Simulation summary

Within PBEsol+D3(BJ), wurtzite cadmium selenide (+0.5% biaxial strain parallel to (10-10)) is found to have an energy relative to the unstrained structure of 0.274 meV/atom and a half-trace of the in-plane stress tensor (compression negative) of 0.340 GPa. Ga4AlSb4As [I-4m2, tetragonal] was studied in PBEsol, where its calculated energy gap equals 0.15 eV.